Computed values

TaZr$_2$C$_2$N [P3m1, No. 156], B$_{C}$ (next to 3 Ta and 3 Zr), substitution level 1/8 by HSE06 → electronic density of states near the Fermi level (within about 0.4 eV) 0.210 states/eV per atom
ZnAgCr$_4$Te$_5$Se$_3$ [Cm, No. 8] by r2SCAN+rVV10 → electronic density of states near the Fermi level (within about 0.4 eV) 0.271 states/eV per atom, spin polarization near the Fermi level 29.50 %, largest atomic spin magnetic moment 3.169 μ_B
Hf2Zr5NbN8 [P2/m], neutral N vacancy (next to 2 Hf and 4 Zr), 32-atom cell by r2SCAN → electronic density of states near the Fermi level (within about 0.4 eV) 0.325 states/eV per atom
intermetallic Ta$_2$Pd$_9$Zn [P4/mmm, No. 123], Ti$_{Ta}$, substitution level 1/8 by HSE06 (remark: doubtful) → electronic density of states near the Fermi level (within about 0.4 eV) 0.123 states/eV per atom
Ta15W [Pm-3m], V substituting for Ta (site 1 of 4), 1 in 30 by r2SCAN → electronic density of states near the Fermi level (within about 0.4 eV) 1.222 states/eV per atom
intermetallic Pt$_2$In$_3$ [P-3m1, No. 164], Fe$_{In}$ (6-fold site), 16.7% Fe doping by PBEsol+SOC → electronic density of states near the Fermi level (within about 0.4 eV) 0.497 states/eV per atom, net spin magnetic moment per cell 3.527 μ_B, largest atomic spin magnetic moment 3.167 μ_B, maximum absolute local orbital moment 0.094 μ_B
L21 AlCo$_2$Mn, Ni$_{Co}$, 12.5% Ni doping by PBEsol → electronic density of states near the Fermi level (within about 0.4 eV) 0.557 states/eV per atom, spin polarization near the Fermi level 60.12 %, net spin magnetic moment per cell 16.99 μ_B, largest atomic spin magnetic moment 2.692 μ_B
PdCo3SiGe3 [Cm] by vdW-DF3-opt1 → electronic density of states near the Fermi level (within about 0.4 eV) 0.593 states/eV per atom
MAX-phase GaMo$_2$C, As$_{Ga}$, substitution level 1/8 by HSE06 → electronic density of states near the Fermi level (within about 0.4 eV) 0.393 states/eV per atom
Ba2Sr3Al5Sn [P-6m2], Cd substituting for Al (3-fold site), 1 in 20 by r2SCAN+SOC (remark: doubtful) → electronic density of states near the Fermi level (within about 0.4 eV) 0.345 states/eV per atom
palladium gold tin antimonide (Pd$_3$AuSn$_2$Sb$_6$) [R-3, No. 148], neutral Pd$_{Sn}$, 24-atom supercell by MS0 → electronic density of states near the Fermi level (within about 0.4 eV) 0.377 states/eV per atom
intermetallic FePt$_3$ [P4/mmm, No. 123] by PBEsol → electronic density of states near the Fermi level (within about 0.4 eV) 0.931 states/eV per atom, largest atomic spin magnetic moment 3.297 μ_B [lab value: FePt3 (phase not stated): ordered moment 3.3 μB (for Fe)]
Ti4C2AsSe [P-6m2], neutral Ti interstitial, 32-atom cell by r2SCAN → electronic density of states near the Fermi level (within about 0.4 eV) 0.372 states/eV per atom
intermetallic Pd$_2$NiZn [Fm-3m, No. 225], Ag$_{Pd}$, substitution level 1/16 by PBEsol → electronic density of states near the Fermi level (within about 0.4 eV) 1.261 states/eV per atom, spin polarization near the Fermi level -36.18 %, net spin magnetic moment per cell 3.448 μ_B, largest atomic spin magnetic moment 0.400 μ_B
GeSi$_6$C [R3m, No. 160], Ga$_{Ge}$, substitution level 1/4 by LDA → electronic density of states near the Fermi level (within about 0.4 eV) 0.126 states/eV per atom
Ca2RhIn3 [R-3m], Sr substituting for Ca, 1 in 8 by PBEsol → electronic density of states near the Fermi level (within about 0.4 eV) 0.535 states/eV per atom
Ni2Cu7 [P-62m], Pd substituting for Cu (13-fold site), 4.76% Pd by PBEsol → electronic density of states near the Fermi level (within about 0.4 eV) 0.697 states/eV per atom
Fe$_3$Ru$_6$TiHf$_2$C$_3$ [C2/m, No. 12] by vdW-DF2 → electronic density of states near the Fermi level (within about 0.4 eV) 0.491 states/eV per atom
Ge4Si9C [Cm] by PBEsol → electronic density of states near the Fermi level (within about 0.4 eV) 0.081 states/eV per atom
gold silver antimonide (AuAgSb) [F-43m, No. 216], neutral Sb$_{Au}$, 24-atom supercell by HSE06 → electronic density of states near the Fermi level (within about 0.4 eV) 0.300 states/eV per atom
rock-salt ZrC [Fm-3m], Na substituting for Zr, 1 in 16 by SCAN+rVV10 → electronic density of states near the Fermi level (within about 0.4 eV) 0.263 states/eV per atom
scandium nickel phosphide (Sc$_3$Ni$_4$P$_4$) [C2/m, No. 12], neutral V$_{P}$ (9-fold site), 33-atom supercell by r2SCAN → electronic density of states near the Fermi level (within about 0.4 eV) 0.427 states/eV per atom
GeSi$_7$C$_2$ [R3m, No. 160], neutral V$_{Si}$ (site 2 of 7), 30-atom supercell by r2SCAN → electronic density of states near the Fermi level (within about 0.4 eV) 0.165 states/eV per atom
Zr5Pb3Se [P63/mcm], S substituting for Se, 1 in 4 by PBEsol → electronic density of states near the Fermi level (within about 0.4 eV) 0.529 states/eV per atom